Computed values

compound	symmetry	case	functional	remark	defect formation energy [eV]
ordered HfS1.2Se0.4Te0.4	Cm, no. 8	neutral interstitial hafnium (Hf_i), 30-atom cell, from the pure elements	optB86b-vdW	doubtful: it includes the strain energy of another functional's geometry	-0.9